crystal, space group, case, theory, remark, total magnetic moment per atom [Bohr magnetons per atom]
MnPd11, Immm, +0.8% biaxial strain in the (001) plane, PBEsol, not the ground state, 0.4
Pb₄Fe₄LaCa, No. 123, -, vdW-DF2, -, 1.1
MoTiVS₆, No. 156, constrained to the WTiMoS₆ lattice, r2SCAN+rVV10, -, 0.1
Fe₂P₂O₇, No. 12, +0.5% uniaxial deformation along [010], PBEsol, -, 0.7